Computed values

SiHCl2–Cl bond-breaking step SiHCl3* → SiHCl2* + Cl* on Si-terminated Mo3Si(110) with 3.0 CO nm⁻² preadsorbed, surface cell area 1.35 nm² | optB88-vdW//rev-vdW-DF2 (remark: the same calculation in rev-vdW-DF2 missed its lab check on clean surfaces' barriers; DFT didn't follow the whole path) | activation energy from the adsorbed reactant 0.12 eV | transition-state energy relative to the separately adsorbed products 0.92 eV
Ag [Fm-3m, no. 225], Sc at a substitutional site | RPBE on r2SCAN geometries (remark: not checked against measurements) | solution energy of Sc relative to bulk Sc -0.48 eV
bare Co(0001), Ti atom (in Cl2Ti; bonded to 2 Cl, and to 4 Co of the surface) of the adsorbed product of the step TiCl3* → TiCl2* + Cl* (earlier: TiCl4 dissociates at its bond to Cl), coverage 1.19 per nm² | r2SCAN on r2SCAN+rVV10 geometries (remark: the product may have lower forms) | Ti Bader charge (ground state) 1.46 e | atoms-in-molecules (AIM) charge on Ti with the core vacancy present and its charge counted 1.10 e | ground-state local spin moment of Ti -0.89 μB | spin moment on the titanium atom in the core-hole final state -2.36 μB | number of electrons gained by the adsorbate on core-hole formation from Bader analysis, which overestimates the charge transfer 1.30
uncoated RuO2(110) substrate, ordered monolayer of the carboxylic acid C5H10O2 (R-COOH → RCOO* + H*, R = butyl, H* on a surface anion), molecular coverage 3.4 nm⁻², 2 per periodic cell | r2SCAN+rVV10 on rev-vdW-DF2 geometries (remark: not checked against measurements; r2SCAN+rVV10's magnetism here may be an artefact; without spin, though the layer may be magnetic) | grafting energy per molecule from the vapour onto the ungrafted surface (favourable when negative) -2.83 eV
amorphous Ga2O3, Ga atom (bonded to 4 O; to 5 O without the defect; 2.33 Å from the defect) at an O vacancy (charge 0; the missing O was bonded to 3 Ga; nearest metals Ga at 1.4 Å, Ga at 1.7 Å, Ga at 2.3 Å, Ga at 3.0 Å and Ga at 3.6 Å) | HSE06 on r2SCAN geometries (remark: such values missed their lab check; a learned potential made the glass) | ⁷¹Ga C_Q 14.5 MHz
hydrogenated amorphous silicon carbonitride (a-SiCN:H, 21 at.% H, Si46N32C26H28 cell), reaction Si-H + HBr → Si-Br + H2 of one molecule with one Si-H bond, at one 1.49 Å bond picked for a low product, with the attacked Si bonded to 1 H, 2 N and 1 C, and the leaving H to 1 Si, in the product | r2SCAN+rVV10 (remark: the glass is a bond-switching model) | Si–Br distance (attacked atom to the molecule's Br) 2.24 angstrom
Cr at the coincidence interface between Cu(111) and bcc Ta(110), areal solute density 1/0.78 nm⁻², commensurate 14:10 surface cells, θ = 10.2°, ε(Ta) = 3.1%, -2.7% | r²SCAN (remark: not checked against measurements; an idealized interface, with no sites tried inside the Ta; the conductor would break within itself first) | surface segregation energy of the solute at the Ta fracture surface relative to a substitutional site in bulk Cu (negative = favorable) -0.13 eV
an N vacancy near the interface of Si3N4 on the polar faces of Al0.25Ga0.75N, 0.8 Å into the Al0.25Ga0.75N from interface 2, the N face, (000-1), of Al0.25Ga0.75N against Si3N4, total charge +2, reaction: H in the N vacancy → the vacancy + H on a nearby anion | r²SCAN (remark: one path at one site in one model; not checked against measurements) | ΔE‡ (forward) 1.82 eV | Ea,rev 3.29 eV | reaction energy -1.48 eV
RhAl [Pm-3m], Zn migration by the vacancy mechanism, on Al's site, paired with a vacancy of Al | optB86b-vdW on r2SCAN geometries (remark: not checked against measurements) | solute–vacancy binding energy (positive = attractive) -0.07 eV
CuAu-type In0.5Ga0.5As, defect pair of H in an interstitial position and Si at the In position, In and Ga in alternate (001) planes (the real alloy is mostly random), charge 0, atom: As with 1 Si at 2.39 Å, 2 Ga at 2.51 to 2.52 Å and 1 In at 2.65 Å, 2.4 Å from the defect | r²SCAN | net Bader charge on As in the ground state -0.76 e | defect-induced change in the Bader charge on arsenic -0.07 e
TaSi2 [P6_222, no. 180], vacancy-mediated migration of Pd, substituting for Si, as a complex with a vacant Si site | optB86b-vdW on r2SCAN geometries (remark: the same calculation in r2SCAN missed its lab check) | activation energy of diffusion at a fixed vacancy concentration 0.73 eV
reaction Co(acac)2* → Co(CH3C(O)CHC(CH2)O)(acac)* + H* on Co/Si-terminated CoSi(100) precovered with 1.9 acac per nm², 1.56 nm² cell, acac: acetylacetonate | rev-vdW-DF2 (remark: this method missed its lab check on clean surfaces' barriers; it binds differently on the clean surface) | TS energy shift, covered minus clean surface, gas-referenced 2.48 eV
4H-SiC (0001) bearing a single OH on each uppermost Si atom, ordered monolayer of the aminosilane C10H17NSi (O-H* + R-SiMe2(NMe2) → O-SiMe2R* + HNMe2, R = phenyl), molecular coverage 2.04 nm⁻², 1 per periodic cell | rev-vdW-DF2 (remark: this kind of calculation missed its lab check; on the hexagonally stacked one of this polytype's two terraces; the reference surface relaxed to a lower form) | film thickness from the topmost atom of the uncoated substrate to the topmost atom of the monolayer, ignoring hydrogen 4.0 angstrom
OH-terminated α-cristobalite SiO2(101) with 4.9 OH nm⁻² as single silanols, reaction O-GaCl2* + H2O → O-GaCl(OH)* + HCl (co-reactant's ligand exchange; following O-H* + GaCl3 → O-GaCl2* + HCl; the grafted Ga is bonded to one O and one OH of the surface), 1.63 nm² supercell | HSE06-D3(BJ)//r2SCAN+rVV10 | position of the reacted slab's lowest empty electronic state relative to E_vac after release of any product gas -1.67 eV
theta-Al2O3 [C2/m, no. 12], defect pair of an Al vacancy and Hf at the Al position, charge 0, spin 1, on the Al site with 4 O at a mean 1.77 Å and the Al site with 4 O at a mean 1.77 Å, about Cs symmetry, nucleus: O with 2 Al at 1.79 to 1.89 Å, with the most spin, mean of 2 alike | DD-PBE0 on HSE06 geometries (remark: the ground state is unsure) | a_iso(¹⁷O) -29.4 MHz | ¹⁷O dipolar hyperfine coupling T (A∥ = a_iso + 2T) -65.8 MHz | e²qQ/h for ¹⁷O -14.9 MHz | atomic spin population (Voronoi partitioning) 0.871 electrons
ZnGaInO4 [P2/m, no. 10], defect pair of H in an interstitial position and N at the O position, ordered cation arrangement, at the O site with 2 Ga and 2 Zn nearest neighbours, mean distance 2.03 Å, net magnetization 1 μB in charge state +1 and 0 μB in charge state 0, metastable structure in charge state 0 | r2SCAN + one-dimensional multiphonon theory with HSE06 coupling (remark: one charge is never the lowest (negative U); the pair isn't bound at some charges; depends on where the coupling is taken; such values missed their lab check badly, and real capture can be far faster) | electron capture cross section by direct multiphonon emission at 300 K for the defect in charge state +1 1.8e-14 cm²